First-principles data

* rock-salt ZrC (Fm-3m), dilute O solute on C's site: DFT-r2SCAN (remark: with a chemical potential of -1.29 eV for the replaced atom) enthalpy of dissolution of the solute from its elemental form -6.03 eV
* ZnSrAsF (P4/nmm), Zn monovacancy, in the growth that favours it most: r2SCAN with HSE06 band edges defect formation energy E^f for a mid-gap Fermi level 0.27 eV
* modified-fluorite RuO2 (111) surface, outermost layer 3 O, subsurface O: DFT-r2SCAN m_loc of the uppermost Ru sites 0.69 μB
* ferroelectric NbLiO3 (R3c), Ga substituting for Li: r2SCAN with HSE06 band edges (remark: further charges may be stable) E_ZPL (hole capture, initial charge +1) 4.43 eV, relaxation energy E_rel (hole capture, initial charge +1) 0.64 eV, average phonon energy for hole capture in charge state +1 84 meV, lower bound on the electron–phonon coupling strength (Huang–Rhys S) for hole capture at defect charge +1 7.6, classical barrier for nonradiative hole capture in charge state +1 5.66 eV, PL band maximum ħω_max for radiative capture of a VBM hole in charge state +1 3.79 eV
* K2TeI6 (P21/c), I monovacancy, site 4e at 0.16 0.0 0.25, in equilibrium with the phases into which the crystal would decompose: r2SCAN+rVV10 with HSE06 band edges defect formation energy E^f for a mid-gap Fermi level 0.91 eV
* ordered GeSe0.875S0.125 (P-1), N substituting for Se, site 2i at 0.39 0.41 0.65, in the growth that favours it most: r2SCAN+rVV10 with HSE06 band edges (remark: further charges may be stable) ΔEf(q = +1) with the Fermi energy at the VBM 2.51 eV, ΔEf(q = 0) with the Fermi energy at the VBM 2.33 eV, ΔEf(q = -1) with the Fermi energy at the VBM 2.48 eV
* piemontite (Ca2MnAl2Si3O13H), (100) facet, outermost layer Ca, subsurface O, O and O, from the bulk band edges: r2SCAN+U electron affinity (EA) 3.38 eV
* orthorhombic NiHoO3 (121) surface, outermost layer O, subsurface 4 O and Ho: DFT-r2SCAN surface formation energy 1.84 J/m²
* monoclinic HfO2 (P21/c), Si substituting for Hf complexed with Ca substituting for Hf: DFT-HSE06 (remark: the host may rearrange around Ca_Hf–Si_Hf(0); the host may rearrange around Ca_Hf(0)) binding energy of the complex for (Ca_Hf-Si_Hf)^× formed from Ca_Hf^× + Si_Hf^× (positive means attraction) 1.41 eV
* V3B4 (Immm), B–V antisite pair, charge: 0: DFT-r2SCAN (remark: ends as another defect, in which an exchanged atom lies far from the site that it was given) antisite pair formation energy (nearby sites) 7.47 eV
* TaRuAs (F-43m), N on As's site, in the growth that favours it most: r2SCAN with HSE06 band edges (remark: further charges may be stable) defect formation energy E^f for a mid-gap Fermi level 6.17 eV
* InDy3S6 (100) surface (Pnnm), outermost layer S, subsurface half a plane of Dy, DyS and 2 S: DFT-r2SCAN Δz of surface S (positive away from the slab center) -0.06 Å
* α-quartz SiO2 (P3221), C on Si's site next to S on O's site: DFT-HSE06 (remark: C_Si–S_O can rearrange into a lower defect; the host may rearrange around C_Si–S_O(+2)) transition level ε(2+/+) measured from the VBM 1.29 eV, transition level ε(2+/+) measured down from the CBM 6.50 eV
* VO5P (P4/n), neutral O monovacancy, site 2c at 0.25 0.25 0.67, O-rich: r2SCAN+rVV10 formation energy of the unrelaxed defect 3.64 eV, change in net magnetisation 2 μB
* Li2GeF6 (P42/mnm), F monovacancy, site 4f at 0.28 0.28 0: r2SCAN with HSE06 band edges E_ZPL (hole capture, initial charge 0) 5.59 eV, relaxation energy E_rel (hole capture, initial charge 0) 2.66 eV, average phonon energy for hole capture in charge state 0 53 meV, lower bound on the electron–phonon coupling strength (Huang–Rhys S) for hole capture at defect charge 0 50.6, classical barrier for nonradiative hole capture in charge state 0 0.81 eV, PL band maximum ħω_max for radiative capture of a VBM hole in charge state 0 2.93 eV
* Ba3V1.8Nb0.2O8 (R-3m), random solid solution: DFT-HSE06 calculated band gap 5.41 eV